{"formula": "Zr2Ti3Si4", "sg": "P21/c", "case": "(010) surface, 10.2 Å film", "xc": "DFT (PBEsol)", "E_vac − E_F [eV]": 3.31}
{"formula": "La3Pt2In3", "sg": "P-62m", "case": "(10-10) surface, 20.2 Å film", "xc": "optPBE-vdW", "E_vac − E_F [eV]": 3.16}
{"formula": "Y3Sb2Se", "sg": "P-3m1", "case": "(11-20) surface, 8.5 Å film", "xc": "DFT (r2SCAN)", "E_vac − E_F [eV]": 3.50}
{"formula": "NbHf2CN2", "sg": "I4mm", "case": "(110) surface, film 9.0 angstroms in thickness", "xc": "hybrid DFT (HSE06)", "E_vac − E_F [eV]": 2.62}
{"formula": "AgAu2RhMg4", "sg": "R-3m", "case": "(11-20) surface, film 9.1 angstroms in thickness", "xc": "DFT (PBEsol)", "E_vac − E_F [eV]": 4.11}
{"formula": "GaV4MgC2", "sg": "P-6m2", "case": "(11-20) surface, film 7.3 angstroms in thickness", "xc": "DFT (PBEsol)", "E_vac − E_F [eV]": 3.67}
{"formula": "Zr3TiMo2N6", "sg": "C2/m", "case": "(110) surface, 8.9 Å film", "xc": "DFT (PBEsol)", "E_vac − E_F [eV]": 2.70}
{"formula": "GaIn2PSb2", "sg": "I-4m2", "case": "(100) surface, film 6.6 angstroms in thickness", "xc": "DFT (PBEsol)", "remark": "doubtful", "E_vac − E_F [eV]": 4.58}
{"formula": "Bi2AuSr", "case": "(100)-oriented slab, ca. 7 Å thick, in the ordered crystal's own setting", "xc": "SCAN+rVV10", "E_vac − E_F [eV]": 3.56}
{"formula": "ReB2-type RuB2", "case": "(10-10) surface, film 5.0 angstroms in thickness", "xc": "MGGAC", "E_vac − E_F [eV]": 4.90}
{"formula": "Al4Co2Ir", "sg": "R-3m", "case": "(0001) surface, film 12.9 angstroms in thickness", "xc": "HSE12s", "E_vac − E_F [eV]": 4.49}
{"formula": "Au4Ag", "sg": "C2/m", "case": "(110) surface, 3.4 Å film", "xc": "DFT (r2SCAN)", "remark": "doubtful", "E_vac − E_F [eV]": 5.02}
{"formula": "Cu8In", "sg": "I4/mmm", "case": "(100) surface, 3.9 Å film", "xc": "DFT (r2SCAN)", "remark": "doubtful", "E_vac − E_F [eV]": 4.27}
{"formula": "Heusler AlPd2Ti", "sg": "Fm-3m", "case": "(110) surface, film 10.9 angstroms in thickness", "xc": "SOGGA", "E_vac − E_F [eV]": 4.29}
{"formula": "AgBaSi", "sg": "P63/mmc", "case": "(11-20) surface, film 4.4 angstroms in thickness", "xc": "r2SCAN+SOC", "E_vac − E_F [eV]": 2.86}
{"formula": "Ga3Co2La3", "sg": "C2/m", "case": "(010) surface, film 6.5 angstroms in thickness", "xc": "DFT (r2SCAN)", "E_vac − E_F [eV]": 3.30}